Calculated properties

| compound | symmetry | system | observed | method | result |
|---|---|---|---|---|---|
| TaFe4Al8 | I4/mmm | - | - | DFT (r2SCAN) | ρ_calc 5.78 g/cm3; formation energy with respect to competing phases 18 meV per atom; cohesive energy E_c 4.52 eV atom⁻¹; electronic density of states at the Fermi level N(E_F) 0.42 per eV per atom |
| CsPdF3 | P63/mmc | - | - | DFT (PBE) | magnetic moment 0.00 μB per atom |
| ReSbO6 | R-3 | - | - | DFT (r2SCAN) | formation enthalpy -1.50 eV atom⁻¹ |
| chalcopyrite copper indium telluride | - | - | density = 6.1 g/cm³ (chalcopyrite), cohesive energy = 2.78 eV per atom (heat of atomization) | DFT (PBE) | ρ_calc 5.75 g/cm3; formation energy with respect to competing phases -40 meV per atom; cohesive energy E_c 2.94 eV atom⁻¹; electronic density of states at the Fermi level N(E_F) 0.003 per eV per atom |
| Lu4BiO4Br | Imma | gap: HSE06, wavelength: 589, thickness: 500 | - | r2SCAN with independent particles and HSE06's gap, at long wavelengths | index of refraction n(λ → ∞) at the independent-particle level 2.69; long-wavelength birefringence in the independent-particle approximation 0.434 |
| Fe3VO6 | C2/m | - | - | r2SCAN+U | ρ_calc 4.77 g/cm3; formation energy with respect to competing phases 73 meV per atom; electronic density of states at the Fermi level N(E_F) 0.11 per eV per atom |
| Ni2Mn3V3O12 | R3 | - | - | r2SCAN+rVV10 | ρ_calc 5.32 g/cm3; formation energy with respect to competing phases 39 meV per atom; cohesive energy E_c 5.63 eV atom⁻¹; electronic density of states at the Fermi level N(E_F) 0.34 per eV per atom |
| LuPd2Al | P63/mmc | - | - | DFT (r2SCAN) | mean atomic volume 17.9 Å³/atom |
| MgBeTe2 | I-42d | - | - | hybrid DFT (HSE06) | calculated smallest direct gap 2.90 eV |
| HfFeIr2 | Fm-3m | - | - | DFT (r2SCAN) | formation enthalpy -0.53 eV atom⁻¹ |
| Ta5S2 | I4/mmm | spin polarization neglected | - | r2SCAN+rVV10 | formation enthalpy -0.61 eV atom⁻¹ |
| Pb2NiO4 | P-1 | - | - | r2SCAN+U | magnetic moment 0.00 μB per atom |
| Zr2Ir3Si | R-3m | - | - | DFT (r2SCAN) | formation enthalpy -0.98 eV atom⁻¹ |
| K2Ag2GeSe4 | C2/c | - | - | DFT (r2SCAN) | formation enthalpy -0.73 eV atom⁻¹ |
| FrCsPdBr4 | C2/m | - | - | r2SCAN+rVV10 | formation enthalpy -1.37 eV atom⁻¹ |
| K2LiLuP2 | P-4m2 | - | - | r2SCANh | mean atomic volume 25.9 Å³/atom |